crystal & symmetry & method & result \\
\hline
W2RhPt & Cmmm & DFT (r2SCAN) & plasma energy 6.21 eV; rms electron group velocity at E$_F$ 6.11 ×10⁵ m/s; interconnect figure of merit ρλ 8.90 ×10⁻¹⁶ Ω m²; ω$_p$,min 5.45 eV; largest intraband plasma frequency 7.14 eV; resistivity scaling figure of merit ρλ for the best axis 7.15 ×10⁻¹⁶ Ω m² \\
Ac$_2$NpO$_5$ & C2/c & r²SCAN+U & avg. Bader charge (Ac) 2.25 e; avg. Bader charge (Np) 2.47 e; avg. Bader charge (O) -1.39 e \\
Sr2MgAg3As4 & P-4m2 & DFT (r2SCAN) & volume per atom 22.6 Å³ per atom \\
Sc$_9$In$_3$O$_2$ & P$\bar{3}$m1 & DFT (r2SCAN) & magnetic polarization J 0.16 T; spin polarization ratio at the Fermi level 11 % \\
Ca$_2$NiGa$_2$ & C2/m & DFT (r2SCAN) & Ni 3d orbital occupancy per atom 9.0; occupied Ni 3d band center relative to the Fermi level -1.75 eV; Ga 4s orbital occupancy per atom 1.5; occupied Ga 4s band center relative to the Fermi level -6.12 eV; Ga 4p orbital occupancy per atom 2.8; occupied Ga 4p band center relative to the Fermi level -1.91 eV \\
RbOH·H2O & Cmc21 & DFT (r2SCAN) & hole effective mass along the a axis 7.2 mₑ; hole effective mass along the b axis 14 mₑ; c-axis hole mass m$_h$,c 14 mₑ \\
Zr$_4$NiCu & Cmmm & DFT (r2SCAN) & resistivity–mean free path product along the worst axis 19.0 ×10⁻¹⁶ Ω m² \\
Ir$_2$AlB$_2$ & I4/mmm & DFT (r2SCAN) & Ir 5d orbital occupancy per atom 7.9; occupied Ir 5d band center relative to the Fermi level -4.53 eV; Al 3p orbital occupancy per atom 2.2; occupied Al 3p band center relative to the Fermi level -5.16 eV; B 2p orbital occupancy per atom 2.3; occupied B 2p band center relative to the Fermi level -6.04 eV \\
Ca$_2$GaTaO$_6$ & C2/m & r²SCAN shifted to the HSE06 gap & n(0) 1.99; ion-clamped dielectric constant 3.96; refractive index at 589 nm 2.03; zero-frequency electronic birefringence Δn(0) 0.021; birefringence (λ = 589 nm) 0.021; V-number 40 \\
YPt$_2$GeSi & P4/nmm & DFT (r2SCAN) & E$_{form}$ -1.05 eV atom⁻¹ \\
MnMo$_2$Se$_4$S$_2$ & Cc & r²SCAN+rVV10 & Mn–S nearest-neighbor distance 2.34 Å; Mo–Se nearest-neighbor distance 2.52 Å \\
FeRuO4 & P21/c & r²SCAN+U & elastic constant C$_{11}$ 318 GPa; elastic constant C$_{12}$ 172 GPa; elastic constant C$_{13}$ 139 GPa; elastic constant C$_{22}$ 255 GPa; elastic constant C$_{23}$ 172 GPa; elastic constant C$_{33}$ 389 GPa \\
Hf$_2$CrAl & P4/mmm & DFT (r2SCAN) & net magnetic moment μ 0.18 μ_B/atom \\
CeMnO$_4$ & I$\bar{4}$m2 & hybrid DFT (HSE06) & computed minimum direct band gap 0.18 eV \\
SrCa7Mn6Ti2O22 & P1 & r²SCAN+U & resistivity–mean free path product along the worst axis 141 ×10⁻¹⁶ Ω m²; spin polarization of the current 100 % \\
FeB$_4$ & Immm & DFT (r2SCAN) & nearest-neighbour B–B distance 1.68 Å; Fe–B nearest-neighbor distance 2.03 Å \\